[rev-vdW-DF2] reaction Ru(EtCp)(dmpd)* → Ru(dmpd)* + (EtCp)* on Ru(0001) precovered with 0.6 dmpd per nm², 1.59 nm² cell, dmpd: 2,4-dimethylpentadienyl (remark: DFT didn't follow the whole path; the saddle is mainly another motion than the bond's breaking): Ru-C distance in the transition state (breaking bond) = 2.15 Å, magnitude of the transition state's imaginary frequency (rigid slab) = 67 cm-1, net Bader charge on the adsorbate in the transition state = -0.24 e, zero-point correction to the forward barrier = -0.13 eV